{"formula": "NbS4Ti", "sg": "P2/m, no. 10", "xc": "r²SCAN+rVV10", "Ti 3d partial density of states at the Fermi level per eV per Ti atom": 0.66, "Nb 4d partial density of states at the Fermi level per eV per Nb atom": 0.93, "S 3p partial density of states at the Fermi level per eV per S atom": 0.14}
{"formula": "In6Ni4Sr", "sg": "I-42m, no. 121", "xc": "r2SCAN", "Sr 4d partial density of states at the Fermi level per eV per Sr atom": 0.39, "Ni 3d partial density of states at the Fermi level per eV per Ni atom": 0.55, "In 5s partial density of states at the Fermi level per eV per In atom": 0.035, "In 5p partial density of states at the Fermi level per eV per In atom": 0.39}
{"formula": "Ag2BiSn", "sg": "Pbcm, no. 57", "xc": "r²SCAN+rVV10", "Ag 4d partial density of states at the Fermi level per eV per Ag atom": 0.056, "Sn 5s partial density of states at the Fermi level per eV per Sn atom": 0.064, "Sn 5p partial density of states at the Fermi level per eV per Sn atom": 0.52, "Bi 6s partial density of states at the Fermi level per eV per Bi atom": 0.025, "Bi 6p partial density of states at the Fermi level per eV per Bi atom": 0.52}
{"formula": "InIr4La2Sn3", "sg": "P-4m2, no. 115", "xc": "r2SCAN", "La 5d partial density of states at the Fermi level per eV per La atom": 0.84, "La 4f partial density of states at the Fermi level per eV per La atom": 0.11, "Ir 5d partial density of states at the Fermi level per eV per Ir atom": 0.54, "In 5s partial density of states at the Fermi level per eV per In atom": 0.051, "In 5p partial density of states at the Fermi level per eV per In atom": 0.62, "Sn 5s partial density of states at the Fermi level per eV per Sn atom": 0.043}